DFT results

VMnCuO4 (space group Cmcm) / r2SCAN+U / shear modulus: 43 GPa / Young's modulus: 116 GPa